Calculated properties

| crystal | space group | theory | optical reflectivity R at 450 nm [%] | optical reflectivity R at 550 nm [%] | optical reflectivity R at 633 nm [%] | optical reflectivity R at 650 nm [%] |
|---|---|---|---|---|---|---|
| In9Ag2La3 | Immm | r²SCAN | 58 | 58 | 59 | 59 |
| Sc4AuTeSe2 | P2/m | r²SCAN | 25 | 42 | 45 | 45 |
| Zn3Au2Y3 | Cmcm | r²SCAN | 44 | 60 | 68 | 69 |
| Bi3Au | P2_1/m | r2SCAN+rVV10 | 73 | 73 | 75 | 75 |
| Pt5PdMg2 | Pbam | r²SCAN | 64 | 65 | 63 | 64 |
| Ga12IrLa4 | Im-3m | r²SCAN | 63 | 63 | 62 | 62 |
| HoB4 | P4/mbm | r²SCAN | 33 | 34 | 40 | 42 |
| Pt3Au5 | P2/m | r²SCAN | 57 | 65 | 69 | 69 |
| YRuCu | Imma | r²SCAN | 55 | 62 | 61 | 61 |
| Al3Y3Ge2 | Cmcm | r²SCAN | 50 | 51 | 53 | 52 |
| SnGa11Ag | C2/m | r²SCAN | 88 | 88 | 88 | 88 |
| Cu2Ru2La3Ge4 | Immm | r²SCAN | 42 | 46 | 48 | 47 |
| Sm4Pd10In21 | C2/m | r²SCAN | 59 | 60 | 60 | 60 |
| LaCuH4 | P21/m | r²SCAN | 29 | 38 | 41 | 41 |
| MgZn4Bi | F-43m | r²SCAN | 85 | 83 | 83 | 84 |
| V2PtC | R-3m | r²SCAN | 53 | 58 | 65 | 64 |